Q: What does GGA-PBEsol give for the band of the antisymmetric deformation of CH3 bonded to Ga (4 modes per cell) at the reacting site after the step Hf-O-H* + GaMe3 → Hf-O-GaMe2* + CH4 (earlier: HfCl4 binds at O-H and loses Cl as HCl, then H2O replaces the grafted group's Cl with OH, releasing HCl (three times)) on α-cristobalite SiO<sub>2</sub>(101) slab bearing 4.9 single silanols (≡Si-OH) per square nanometer of surface (1.6 nm² per periodic cell) (remark: not checked against measurements; the product may have lower forms; rough, from few k-points)?
A: The I<sub>IR</sub> per cell (in-plane, x + y) is 5.1 km/mol.